Simulation summary

[RPBE] HfS2, sheet: electron effective mass = 0.42 electron masses